DFT results

1. NaLi$_2$KI$_4$ [No. 121]: DFT (PBEsol) elastic constant C33 15.36 GPa, elastic constant C44 0.40 GPa, Poisson's ratio (Hill average) 0.458